We ran HSE06 on r2SCAN geometries on an O atom (bonded to 2 Ga and 1 Zn at 1.85 to 1.95 Å) in amorphous In-Ga-Zn-O (In:Ga:Zn = 1:1:2) (defect-free quenched configuration #3) (remark: such values missed their lab check; a learned potential made the glass) and found that its quadrupole coupling C_Q of ¹⁷O is 3.57 MHz.
When an O atom (bonded to 3 In; to 4 In without the defect; 2.91 Å from the defect) at an O vacancy holding one H (charge +1; as H on metal; the missing O was bonded to 4 In; nearest metals In at 2.2 Å, In at 2.2 Å, In at 2.4 Å, In at 2.6 Å and In at 3.6 Å) in In2O3 with an amorphous structure is calculated with LAK on r2SCAN geometries (remark: such values missed their lab check; a learned potential made the glass; includes a lasting rearrangement of the glass), the quadrupole coupling C_Q of ¹⁷O is 4.08 MHz.